DFT results

compound  space group  case  theory  remark  result
Nb3 O6 Sr1  #182  -  r2SCAN  -  volume 14.1 Å3/atom
Al3 Fe3 Lu2 Y1  #166  -  PBEsol  the magnetic order is undecided  net magnetic moment μ 0.00 μB per atom
Ce1 La1 Ni2 P2  #164  -  r2SCAN  -  volume 18.5 Å3/atom
Lu2 Mn1 Ni1 O6  #14  transition: Curie  r2SCAN+U fit to orders, mean field  -  mean-field estimate of the Curie point from Jij fitted to spin-configuration energies 126 K
K1 Nb1 O2  #194  -  r2SCAN+rVV10  -  computed electronic band gap 1.44 eV
Sc3ZrSi4  Pmm2  -  r2SCAN  -  theoretical density 3.91 g/cm^3; decomposition energy (negative if stable) 11 meV per atom; atomization energy per atom 5.44 eV atom⁻¹; electronic DOS g(EF) 0.50 per eV per atom
Li2 Mo1 O5 Si1  #129  spin-restricted  r2SCAN  -  compression modulus 109 GPa
Ti2Rh  I4/mcm  -  r2SCAN  -  volume 16.6 Å3/atom
Br5 F2 Fe3  #12  -  r2SCAN+U+rVV10  -  heat of formation -1.26 eV atom⁻¹
N2 Rb1 Re1 S1  #57  -  r2SCAN  -  net magnetic moment μ 0.00 μB per atom
KSnS3  P-1  -  HSE06  -  computed electronic band gap 2.30 eV
B1 Be2 Cl2 Na1 O3  #155  -  HSE06  -  computed electronic band gap 7.05 eV